r2SCAN meta-GGA predicts that rock-salt TmS has a signed spin polarisation of the current (majority +, minority −) of 0.00 %, a lowest plasma frequency ωp along any direction of 7.33 eV, a maximum plasma frequency over all directions of 7.33 eV, a ρλ product of 9.5 10⁻¹⁶ Ω m², a resistivity–mean free path product along the most favorable axis of 9.5 10⁻¹⁶ Ω m² and a resistivity–mean free path product along the least favorable axis of 9.5 10⁻¹⁶ Ω m².
r2SCAN meta-GGA predicts that Be2 In2 O7 Si2 in Pc has a computed E_gap of 2.52 eV.
r2SCAN meta-GGA gives As2 Hg1 in P41212 (temperature: 300) a κL along c at room temperature (r2SCAN-BTE) of 0.62 W/(m K).
r2SCAN meta-GGA predicts that Al1 Cs3 O3 in P21/c (temperature: 300) has a κL along c at room temperature (r2SCAN-BTE) of 0.60 W/(m K).
Boltzmann equation in r²SCAN gives stannite-type Cu2ZnSiTe4 (temperature: 300) an orientation-averaged phonon thermal conductivity at room temperature from r²SCAN Boltzmann transport calculations of 8.59 W/(m K), a lattice thermal conductivity along the least conductive direction at room temperature (BTE, r2SCAN) of 7.32 W/(m K), a lattice thermal conductivity anisotropy ratio κ_max/κ_min at room temperature (BTE, r2SCAN) of 1.26, a r2SCAN Boltzmann-equation mean phonon linewidth relative to frequency at room temperature of 1.01 % and a r2SCAN BTE coherent share of κ_lat at room temperature of 1.04 %.
r²SCANh predicts that Li1 Nb1 O4 Zn1 in Imma has an ε∞ of 4.18, a lowest optical phonon frequency at Γ of -75 cm-1 and a maximum zone-center phonon frequency with LO-TO splitting of 842 cm-1.
r²SCAN+U gives MgW4O12 in P1 a total magnetic moment per atom of 0.00 μB per atom.
r2SCAN meta-GGA predicts that C3 N1 Ti4 in R-3m has an electrical resistivity due to phonon scattering at room temperature along the least resistive direction of 11.97 μΩ-cm.
r²SCAN+rVV10 gives Li2 Mg1 Se2 in R3m a computed minimum direct energy gap of 2.41 eV.
G₀W₀@r²SCAN, with spin-orbit coupling where it matters, averaged at 300 K, over all directions gives O4 Ra2 Zr1 in I4/mmm a G₀W₀ mean hole effective mass mh* of 1.47 m₀.
r2SCAN meta-GGA gives N1 Ni3 Zn1 in Cmcm a shear elastic modulus of 69 GPa and a Young's modulus (Y) of 185 GPa.
r²SCAN+rVV10 predicts that MgZr2N3 in P-3m1 has an incompressibility of 213 GPa.
DFT (PBEsol) predicts that Au6 Ga6 Mg4 Rh1 in Im-3m has a computed E_gap of 0.00 eV.
r2SCAN meta-GGA gives the (211) Ge surface a γ_surf of 1.25 J/m2. In the lab, Ge (Fd-3m) shows a surface energy of 1.06 J/m² ({111} implied).
r2SCAN meta-GGA gives N1 Y1 in P63/mmc a total magnetic moment per atom of 0.00 μB per atom.
r²SCANh predicts that Cs4TlZr7Ti4Nb7O42 in P1 has a computed E_gap of 4.63 eV.
HSE06+D3 gives CsZnInAs2 in C2/m a volume per atom of 26.7 Å3/atom.
r2SCAN meta-GGA gives Ba3 Ge1 O18 Pb3 Ti5 in Cm a computed E_gap of 2.44 eV.
r2SCAN meta-GGA gives O12 Pb6 U1 in R3 a formation enthalpy of -1.50 eV/atom.
r²SCAN+rVV10, for the best-conducting or the mean polarisation predicts that Mg2ScS3 in P-3m1 has a ħω at interband Im ε = 1 (best-conducting or mean polarization) of 1.74 eV and a lowest plasmon excitation energy (polarization-averaged or polarized along the best-conducting direction) of 1.51 eV.
r2SCAN meta-GGA gives B1 O3 Yb1 in C2/c a shear elastic modulus of 105 GPa and a Young's modulus (Y) of 263 GPa.
r2SCAN meta-GGA predicts that the (001) O4 S1 Si1 surface in P21/c has a γ_surf of 0.04 J/m2.
r2SCAN meta-GGA predicts that the (112) Ge1 Nb4 Ni1 surface in I422 (no spin) has a work function of 4.01 eV.
r²SCAN's bands fitted to HSE06's (with spin-orbit coupling) predicts that As1 Cu1 Li1 P3 in P-1 (temperature: 600, bands: hse06, carriers: holes, doping: 19) has a HSE06+SOC band gap of the bands used of 0.93 eV.